{"compound": "amorphous In-Zn oxide (In:Zn = 1:2)", "system": "In atom (with a share of the trapped electrons; neighbours O at 2.07, 2.08 and 2.32 Å; nearest metal In at 2.79 Å; 3.04 Å from the defect) at interstitial H (charge -1; as a hydroxyl; nearest metals Zn at 2.3 Å, Zn at 2.4 Å, In at 2.8 Å, Zn at 3.0 Å and In at 3.0 Å)", "method": "r2SCAN meta-GGA", "remark": "such values missed their lab check, which had only other elements; a learned potential made the glass; it may ionize in a larger cell; metals trap two of the electrons, and in HSE06 such forms are almost never as stable as charge +1", "quadrupole coupling C_Q of ¹¹⁵In [MHz]": 370, "field-gradient asymmetry η": 0.38}
{"compound": "interstitial H near the interface of SiO2 on relaxed Si0.25Ge0.75(001)", "system": "5.7 Å into the amorphous SiO2 from interface 2, bonded to 1 O at charge +1, bonded to 1 Si at charge -1", "method": "HISS", "remark": "one site in one model; shallow levels aren't counted; its depth differs with its charge", "stable charge with the Fermi level at the VBM of Si0.25Ge0.75 [e]": 1, "stable charge with the Fermi level at the CBM of Si0.25Ge0.75 [e]": -1}
{"compound": "otherwise clean GaP(110)", "system": "reaction Al(CH3)2* → AlCH3* + CH3(g) (desorption of a radical) at a surface P atom, 1.25 nm² cell", "method": "RPBE//r2SCAN+rVV10", "remark": "not checked against measurements", "desorption energy [eV]": 1.95}
{"compound": "alpha-aluminum oxide", "space_group": "R-3c", "system": "Rh dopant on an Al site, charge +1, spin 1/2, about C1 symmetry, nucleus: Rh with 6 O at 1.94 to 1.98 Å, part of the defect and with the most spin", "method": "PBEsol on HSE06 geometries", "net spin on the atom (in its Voronoi cell) [electrons]": 0.596}